First-principles data

gaseous InCl2(NMe2) (name: dichloro(dimethylamido)indium) was studied in ωB97M-V//ωB97X-D3(BJ), where its In 5s component of the MO hosting the attached electron after geometry relaxation of the anion equals 34 %, its In 5p component of the MO hosting the attached electron after geometry relaxation of the anion equals 22 %, its Cl 3p component of the MO hosting the attached electron after geometry relaxation of the anion equals 17 %, its N 2p component of the MO hosting the attached electron after geometry relaxation of the anion equals 15 %, its fraction of the excess-electron orbital not spanned by the occupied free-atom shells at the anion equilibrium geometry equals 6 % and its root-mean-square orbital radius r_rms of the excess electron (relaxed anion) equals 2.2 Å.
gaseous InFCl2 (name: dichlorofluoroindium) was studied in ωB97M-V//ωB97X-D3(BJ), where its In 5s component of the MO hosting the attached electron after geometry relaxation of the anion equals 43 %, its Cl 3p component of the MO hosting the attached electron after geometry relaxation of the anion equals 23 %, its In 5p component of the MO hosting the attached electron after geometry relaxation of the anion equals 20 %, its F 2p component of the MO hosting the attached electron after geometry relaxation of the anion equals 6 %, its fraction of the excess-electron orbital not spanned by the occupied free-atom shells at the anion equilibrium geometry equals 7 % and its root-mean-square orbital radius r_rms of the excess electron (relaxed anion) equals 2.0 Å.
gaseous InCl3(NHMe2) (name: trichloro(dimethylamine)indium) was studied in ωB97M-V//ωB97X-D3(BJ), where its In 5s component of the MO hosting the attached electron after geometry relaxation of the anion equals 43 %, its Cl 3p component of the MO hosting the attached electron after geometry relaxation of the anion equals 34 %, its In 5p component of the MO hosting the attached electron after geometry relaxation of the anion equals 16 %, its fraction of the excess-electron orbital not spanned by the occupied free-atom shells at the anion equilibrium geometry equals 4 % and its root-mean-square orbital radius r_rms of the excess electron (relaxed anion) equals 2.3 Å.
Within ωB97M-V//ωB97X-D3(BJ), gaseous In(SH)2 (name: bis(sulfanyl)indium) is found to have an In 5s component of the MO hosting the attached electron after geometry relaxation of the anion of 39 %, a S 3p component of the MO hosting the attached electron after geometry relaxation of the anion of 35 %, an In 5p component of the MO hosting the attached electron after geometry relaxation of the anion of 21 %, a fraction of the excess-electron orbital not spanned by the occupied free-atom shells at the anion equilibrium geometry of 5 % and a root-mean-square orbital radius r_rms of the excess electron (relaxed anion) of 2.3 Å.